DFT results

[HSE06-D3(BJ)//r²SCAN+rVV10] NH₂/H-terminated GaN(101̄0) (one NH₂ per surface Ga, one H per surface N), etch step *Ga + *NH2 + HF(g) + NH3(g) → *Ga-F + NH3(g) + NH3(g) (HF turning NH2 into NH3, with NH3 as the proton's relay), A_cell = 0.99 nm² (remark: not checked against measurements; a barrierless path may exist; a higher saddle may lie on the way; the saddle covers only a later part of the step; the saddle covers only part of the step): E_a,rev (from an intermediate) = 0.15 eV